crystal	case	functional	remark	result
amorphous SiO2 with 4.1 OH per nm²	reaction [C2H2N3]* + Hf(NMe2)4 → NMe2* + [C2H2N3]Hf(NMe2)3 (Hf(NMe2)4 = tetrakis(dimethylamido)hafnium) at a full inhibitor layer of 1,2,4-triazole (bound by triazole + OH* → C2H2N3* + H2O; 3.4 per nm²), 1.45 nm² cell	ωB97M-V//r2SCAN+rVV10	not checked against measurements; from a constrained structure, not a true saddle; one patch of a glass that a learned potential made; the slab has a lower form	E$_{TS}$ − E(separated reactants) -0.46 eV; energy barrier with respect to the adsorbed state 0.74 eV
amorphous Si3N4 with 4.3 NH2 and 4.3 NH per nm²	reaction [C5HF6O2]* + Ru(EtCp)2 → EtCp* + [C5HF6O2]Ru(EtCp) (Ru(EtCp)2 = bis(ethylcyclopentadienyl)ruthenium) at a full inhibitor layer of hexafluoroacetylacetone (enol) (bound by Hhfac + NH2* → C5HO2F6* + NH3; 1.7 per nm²), less one molecule per cell,, 1.16 nm² cell	r2SCAN+rVV10	not checked against measurements; from a constrained structure, not a true saddle; its edge-sharing tetrahedra may be unusually reactive; one patch of a glass that a learned potential made; the slab has a lower form	E$_{TS}$ − E(separated reactants) 4.64 eV; energy barrier with respect to the adsorbed state 5.88 eV
pristine Ru(0001)	reaction RuO4 → RuO3* + O* at a full inhibitor layer of butylphosphonic acid (bound by BuPO3H2 → PC4H10O3* + ½ H2; 5.7 per nm²), less one molecule per cell,, A = 1.57 nm² per cell	optB88-vdW//r2SCAN+rVV10	not checked against measurements; other bonds change too; the reference layer relaxed to a lower form; the top may be a constrained point on the way into the layer	E$_{TS}$ − E(separated reactants) -1.22 eV; TS energy on the inhibited surface relative to that on the uninhibited surface, each at its best site 3.34 eV
pristine W(110)	reaction HfCp(NMe2)3 → C11H22HfN3* + H* (by C-H scission; HfCp(NMe2)3 = (cyclopentadienyl)tris(dimethylamido)hafnium) at a full inhibitor layer of pyrrole (bound by pyrrole → C4H4N* + ½ H2; 4.7 per nm²), A = 1.48 nm² per cell	rev-vdW-DF2//r2SCAN+rVV10	not checked against measurements	E$_{TS}$ − E(separated reactants) 0.98 eV; energy barrier with respect to the adsorbed state 1.91 eV; TS energy on the inhibited surface relative to that on the uninhibited surface, each at its best site 3.65 eV